c-BN:Si (F-43m) with Si_N on 6.25% of N sites, 5.3×10²¹ cm⁻³, ordered neutral dopants, r2SCAN lattice parameters of the pristine host, site symmetry -43m, spin-orbit coupling neglected by LAK on r2SCAN geometries (remark: not checked against measurements; another form is close in energy, and other methods may prefer it; its carriers are neither clearly free nor bound; the valence band edge is ill-defined) => theoretical ε̄_p(min) − E_V of the in-gap Si p level, minority spin 1.69 eV, theoretical bottom of the minority-spin silicon p level in the gap above the valence band edge 1.38 eV, theoretical minority-spin Si p gap-level top, E − E_VBM 2.22 eV, occupation of the minority-spin Si p level in the band gap 81 %, Si projection of the minority-spin Si p-like in-gap band 28 %